Calculated properties

Crystal	Symmetry	System	measured	Theory	Remark	Result
Fe6CoSi	P4/mmm	-	-	r²SCAN, for the best-conducting or the mean polarisation	above a zero of ε1 at 1.86 eV that is too damped to count	energy ħω_pl of the lowest plasma resonance (highest-conductivity or mean polarisation) 17.64 eV
CaHgO2	R-3m	-	-	r²SCAN+rVV10	-	atomic volume 16.9 Å³/atom
chalcopyrite BeGeP2	-	-	-	r²SCAN	-	direction-averaged CLTE at 300 K (full QHA with r2SCAN) 5.3 ×10⁻⁶ K⁻¹; proportion of the positive part of the thermal expansion coefficient α at 300 K cancelled by phonons with Grüneisen parameter γ < 0, from the r2SCAN functional 2 %
CrTiVTe4	Cm	-	-	r²SCAN	-	bulk modulus B0 54 GPa
ordered CdTe0.25Se0.25S0.5	I-42m	-	-	r²SCAN+rVV10	-	volumetric mass density 5.33 g/cm^3; energy above the lowest-energy combination of other phases 24 meV atom⁻¹; E_coh 2.76 eV per atom
Sr(N3)2 (strontium diazide)	Fddd	-	density = 2.73 g/cm³	r²SCAN	-	volumetric mass density 2.73 g/cm^3; energy above the lowest-energy combination of other phases 60 meV atom⁻¹; E_coh 4.59 eV per atom
CrUO4 (chromium monouranate)	Pbcn	-	-	r²SCAN	without scattering by spins	κ_lat along the a axis at 300 K from the phonon Boltzmann equation in r2SCAN 12.77 W m⁻¹ K⁻¹; lattice thermal conductivity along the b axis at 300 K (BTE, r2SCAN) 7.07 W m⁻¹ K⁻¹; r2SCAN BTE lattice thermal conductivity along c at 300 K 11.51 W m⁻¹ K⁻¹; isotropic average of the lattice thermal conductivity tensor at 300 K without isotopic disorder (phonon Boltzmann equation, r2SCAN meta-GGA) 10.50 W m⁻¹ K⁻¹; max. principal κL (300 K, BTE, r2SCAN) 12.77 W m⁻¹ K⁻¹
Ga(IO3)3	P63	(11-21) surface	-	r²SCAN	-	surface energy γ 0.59 J/m2
Ag2MgSiTe4	I-4	-	-	AMSET without the carriers' screening of phonons (r²SCAN's bands fitted to HSE06's, with spin-orbit coupling)	-	thermoelectric power from AMSET for 10¹⁹ electrons/cm³ at 600 K -315 μV/K; inverse electron lifetime due to polar phonons in the impurity-free crystal at 600 K 61.5 per ps
Pd5AlI2	I4/mmm	-	-	phonons alone in PBEsol, at 300 K	-	electron mean free path λ (300 K) 7.1 nm
Hf2ZnN(041) surface	Cmcm	-	-	r²SCAN	-	surface energy γ 2.06 J/m2
2H-copper scandium oxide	P6_3/mmc	-	-	Boltzmann equation in r²SCAN	-	relative coherence contribution to the lattice thermal conductivity at 300 K (BTE, r2SCAN) 0.90 %; average phonon broadening relative to mode frequency at 300 K from the BTE with the r2SCAN functional 1.31 %
KIn5S8	Cm	-	-	an optimally tuned hybrid with spin-orbit coupling	-	theoretical electronic band gap 2.68 eV
AgPS	Pnma	-	-	r²SCAN with independent particles and HSE06's gap	-	spread in the absorption edge across light polarizations 0.76 eV; ε∞ (IPA) 8.56; maximum theoretical power conversion efficiency (PCE) of a solar absorber layer 500 nm thick 21.3 %; absorption coefficient at 589 nm 3.18 per μm
Sc2GeTe4	C2/m	-	-	MPB, on r²SCAN with the gap of HSE06	the shortest wavelength that was tried	shortest wavelength with anomalous dispersion in a waveguide 1632 nm
Ga2GeTe	I-42d	gap: G0W0, wavelength: 248, thickness: 500	-	G0W0 from r²SCAN	-	theoretical G₀W₀ quasiparticle gap to which the spectrum is aligned 1.18 eV